Formula, Symmetry, System, Method, Remark, CBM depth below vacuum [eV]
Hg3STe2 (1 0 0) surface, Cmc2_1, t_film = 20.0 Å, vdW-DF-cx, -, 4.9
SnZrSe4, P2_1/m, "2D sheet, 2L", HSE12s, -, 5.2
GaRb4I5 (1 0 0) surface, I4, t_film = 16.9 Å, HSE06, -, 1.5
Zn2BeS3 (0 1 0) surface, Imm2, t_film = 5.5 Å, HSE06, -, 2.8
Ga2GeS (1 1 0) surface, I-42d, t_film = 7.9 Å, HSE06, -, 3.7
AlCuSeTe (0 1 0) surface, Cc, t_film = 8.2 Å, HISS, -, 3.5
Zn2MgS2Te (1 0 0) surface, Imm2, t_film = 8.0 Å, HISS, -, 3.0
GeSi5 (0 1 0) surface, P2_1/m, "film thickness: 5.8 Å, termination: H", PBEsol, -, 3.4
Pt3TeS2Se3, Cm, "2D sheet, 3L", HSE12, doubtful, 4.0
Sn2PbS2Se (1 1 0) surface, Cmc2_1, t_film = 17.0 Å, rev-vdW-DF2, "doubtful: the cells may differ in a second way, such as a distortion that only some of them made, so their differences needn't come from the stated change", 3.7
FeNaFr2Cl6 (1 1 0) surface, Fm-3m, t_film = 7.3 Å, r²SCAN, -, 5.0
TaLi3O4 (0 1 0) surface, C2/m, t_film = 7.6 Å, HISS+SOC, -, 4.3